DFT results

4H-silicon carbide in P63mc, hexagonal, N-N pair (N_i–N_i), 4H polytype, charge +1, spin 1/2, about C1 symmetry, nucleus: N with 1 C at 1.39 Å and 2 Si at 1.67 to 1.73 Å, part of the defect, 2.14 Å from the atom with the most spin | r2SCAN on HSE06 geometries (remark: this charge is never the stable one; in a test radical the isotropic part was over 25% off the all-electron value) | isotropic ¹⁴N hyperfine coupling a 9.23 MHz | axial ¹⁴N hyperfine coupling b (A∥ = a + 2b) 8.88 MHz
wurtzite-type AlN with magnesium substituted on 16.7% and tantalum on 8.33% of the cation sites, stress-free, Al36Mg8Ta4N48 SQS supercell, one configuration | DFT (PBEsol) (remark: not checked against measurements) | lattice constant a 3.189 Å | lattice constant c 5.030 Å
ordered Hf0.5Zr0.5O2 in Pc, monoclinic, W-F pair (W_Hf–F_O), atomically ordered alloy, global-minimum geometry for each charge state q | HSE06 hybrid DFT (remark: the supercell may bias an open shell's anisotropy; not checked against measurements) | lowest principal value of the elastic dipole (positive if it expands the crystal) (charge 0) 2.7 eV | middle principal value of the elastic dipole (positive if it expands the crystal) (charge 0) 4.8 eV | highest principal value of the elastic dipole (positive if it expands the crystal) (charge 0) 6.9 eV
amorphous In-Ga-Zn oxide (In:Ga:Zn = 4:2:3), O atom (neighbours In at 2.14 Å (which has 4 O), In at 2.17 Å (6 O), In at 2.37 Å (6 O), In at 2.38 Å (7 O); 2.74 Å from the defect) at an O vacancy holding one H (charge +1; as H on metal; the missing O was bonded to 2 In and 2 Zn; nearest metals Zn at 1.8 Å, Zn at 1.9 Å, In at 2.0 Å, In at 2.6 Å and In at 3.7 Å) | LAK ΔSCF on r2SCAN geometries (remark: not checked against measurements; a learned potential made the glass; without the cell's charged background, about 0.2 eV higher per unit of positive charge) | core-level O 1s binding-energy shift (relative to its element's mean in the defect-free film) -0.16 eV
Si–Si hydrolysis of SiH(SiH3)2-SiH3 (silicon cluster model, aqueous, HF-assisted), 3 extra explicit H2O, [etchant] = 1 M, direct route, no adduct | ωB97M-V/SMD//B3LYP-D4 (remark: this method missed its lab check) | electronic energy of the reactant complex relative to the separated reactants -22.0 kJ/mol | electronic energy of the transition state relative to the separated reactants (Si-O forms, Si-Si breaks and 5 H transfers) 109.0 kJ/mol | electronic energy of the product complex relative to the separated reactants -69.5 kJ/mol
the aqueous cleavage of the Si-N bond of SiF3-NHSiH3 (a cluster model of silicon nitride) by NH3, 3 further explicit waters, etchant at 1 mol/L, associative path | PBE0-D3(BJ)/SMD//B3LYP-D4 (remark: this method missed its lab check) | Gibbs energy of the reactant complex relative to the separated reactants (25 °C) 38.3 kJ/mol | Gibbs energy of the first intermediate relative to the separated reactants (adduct, 25 °C) -34.4 kJ/mol | Gibbs energy of the second transition state relative to the separated reactants (H transfer, 25 °C) -0.9 kJ/mol | Gibbs energy of the second intermediate relative to the separated reactants (adduct, 25 °C) -16.3 kJ/mol | Gibbs energy of the third transition state relative to the separated reactants (Si-N forms, 25 °C) 20.2 kJ/mol | Gibbs energy of the third intermediate relative to the separated reactants (adduct, 25 °C) -32.6 kJ/mol
homoepitaxial Rh adatom on fcc Rh(100), ideal bulk-truncated surface | RPBE + transition-state theory with r2SCAN vibrations (remark: the same calculation in r2SCAN missed its lab check) | log10 of the defect's own diffusion coefficient in cm²/s at 300 °C -10.4 | log10 of the surface mass-transport diffusivity δD in cm³/s at 100 °C -30.6 | log10 of the surface mass-transport diffusivity δD in cm³/s at 300 °C -23.4 | log10 of the surface mass-transport diffusivity δD in cm³/s at 400 °C -21.4
amorphous HfO2 with 6.7 OH/nm², reaction O-H* + MoCl5 → O-MoCl4* + HCl at a full inhibitor layer of butanethiol (bound by BuSH + OH* → C4H9S* + H2O; 3.3 per nm²), in-plane cell area 1.19 nm², pressure of the gas 10 Pa | transition-state theory on r2SCAN+rVV10 (remark: not checked against measurements; from a constrained structure, not a true saddle; one patch of a glass that a learned potential made; the products lie above the transition state; with estimated vibrations) | log10 of the prefactor of the reaction from the adsorbed state in s⁻¹ (400 °C) 13.2 | log10 of the rate constant of the reaction from the adsorbed state in s⁻¹ (400 °C) 0.7